Calculated properties

monoclinic CeCuS2 (#14) by r²SCAN and PBEsol+U => highest longitudinal-optic (LO) polar mode frequency 307 cm-1
monoclinic NiGeSe3 (#12) by r²SCAN and r²SCAN+rVV10 => highest longitudinal-optic (LO) polar mode frequency 316 cm-1
tetragonal NiRhTaO6 (#102) by r²SCAN+U and HSE06 => highest longitudinal-optic (LO) polar mode frequency 819 cm-1
orthorhombic lithium cobalt silicate (#33) by r²SCAN+U and HSE06 => highest longitudinal-optic (LO) polar mode frequency 1013 cm-1
monoclinic iron orthoniobate (#13) by r²SCAN+U and HSE06 => highest longitudinal-optic (LO) polar mode frequency 847 cm-1
monoclinic silicon diselenide (#14) by r²SCAN and r²SCAN+rVV10 => highest longitudinal-optic (LO) polar mode frequency 495 cm-1
CaV2O5 (Cmcm) by r²SCAN+U and HSE06 => highest longitudinal-optic (LO) polar mode frequency 1077 cm-1
monoclinic CoGa2F9 (#12) by r²SCAN+U and HSE06 => highest longitudinal-optic (LO) polar mode frequency 707 cm-1
wurtz-kesterite Ag2CdSnS4 by r²SCAN and r²SCAN+rVV10 => highest longitudinal-optic (LO) polar mode frequency 365 cm-1
monoclinic CaSb2S4 (#5) by r²SCAN and r²SCAN+rVV10 => highest longitudinal-optic (LO) polar mode frequency 361 cm-1
Sr2CoTeO6 (P-1) by r²SCAN+U and HSE06 => highest longitudinal-optic (LO) polar mode frequency 747 cm-1
CsTbS2 (R-3m) by r²SCAN and r²SCAN+rVV10 => highest longitudinal-optic (LO) polar mode frequency 292 cm-1
β-vanadium(V) oxide (#11) by r²SCAN and r²SCAN+rVV10 => highest longitudinal-optic (LO) polar mode frequency 1123 cm-1
orthorhombic ferric phosphate (#61) by r²SCAN+U and HSE06 => highest longitudinal-optic (LO) polar mode frequency 1185 cm-1
trigonal BaTaSbO6 (#163) by r²SCAN => highest longitudinal-optic (LO) polar mode frequency 690 cm-1
Zn2TeS (P-4m2) by r²SCAN => highest longitudinal-optic (LO) polar mode frequency 295 cm-1